| Formula | Space group | Functional | net magnetic moment μ [μB/atom] |
|---|---|---|---|
| SrMnSi (strontium manganese silicide) | P4/nmm, No. 129 | LDA | 0.7 |